compound, system, theory, bond length from Ce to the ligand's phosphoryl O [Å], Ce–OH distance [Å], min. Ce–water bond length [Å], length of the longest cerium–water bond [Å]
[Ce(H2PO4)(OH)(H2O)6]2+ (solvent: water), "dodecahedral, singlet, ligand bound by 1 phosphoryl O, protonated at phosphoryl O ×2; ligand, in any protonation state: phosphate", B3LYP-D4/C-PCM with no outer waters, 2.250, 2.057, 2.497, 2.631